Computed values

r2SCAN meta-GGA predicts that a C interstitial defect (C_i) in LiTaO2 (space group P6_3/mmc) has a binding energy Eb of one inserted C atom of -5.00 eV, a V(host + one C atom) − V(host) of 15.0 Å³ and a change in total magnetic moment of the cell on adding one C atom of 0.00 μ_B. r2SCAN meta-GGA gives TlLuTe2 (space group R-3m) a magnetic moment of 0.0 μ_B/atom. r2SCAN meta-GGA gives the (20-21) BaPd3Ga2 surface (space group P6/mmm) a workfunction of 3.3 eV. r2SCAN+rVV10 predicts that LiMnF6 (space group R-3) has a density ρ of 3.42 g/cc, a formation energy ΔEcp relative to the most competing phases of -4 meV per atom, a cohesive energy of the solid of 3.80 eV atom⁻¹ and a density of states at the Fermi energy of 0.28 per eV per atom. r2SCAN meta-GGA gives FeCoNi2 (space group P4/mmm) a magnetic moment of 1.5 μ_B/atom. r2SCAN+rVV10 predicts that kesterite-type Ag2ZnGeS4 has a surface energy of the most stable (001) termination of 0.59 J/m^2 and a (001) work function for the energetically most favorable termination of 6.02 eV. r2SCAN+rVV10 predicts that Cu5Au4Al (space group P-1) has a volume of 14 A^3/atom. r2SCAN+U gives geikielite (magnesium titanium trioxide) a computed minimum direct energy gap of 4.17 eV. Experimentally, it has a band gap of 3.7 eV (298 K). r2SCAN meta-GGA gives the (11-1) surface of AuV47N24 (space group Cm) a surface energy γ of 2.5 J/m^2. r2SCAN meta-GGA predicts that Mg2OsCu3 (space group R-3m) has a computed electronic band gap of 0.0 eV. r2SCAN meta-GGA predicts that the (111) Mo3Ni3C surface (space group Fd-3m) has a DFT-r2SCAN adsorption energy of atomic hydrogen of -0.83 eV. r2SCAN meta-GGA gives Cs2PbTe2 (space group P2_1/c) a computed electronic band gap of 1.6 eV.